DFT results

r2SCAN+SOC predicts that the (11-20) surface of RhPd [P3m1, #156] (slab thickness = 9.5 Å) has a density of states within about 0.2 eV of the Fermi level of 1.695 states/eV per atom.
r2SCAN gives the Li_Ti defect (15-fold site) in Mn5Si3-type Ti5Si3 (substitution level 1/20) a lattice constant a of 7.439 Å, a lattice constant c of 5.146 Å, a mean distance from the doped site to its 15 nearest neighbours of 3.016 Å and a change in volume per atom of 0.341 %.